tetragonal SnSi₅C₆ (No. 115) by GFN1-xTB (tight binding) -> B0 197 GPa
trigonal Mo₂N (molybdenum nitride) (No. 162) by PET-OMat-S (machine-learned potential) (remark: without LO-TO splitting) -> ω_max(Γ) 567 cm^-1